{"compound": "InBN2", "space_group": "P-4m2", "method": "BLYP", "mean electron effective mass [electron masses]": 0.19}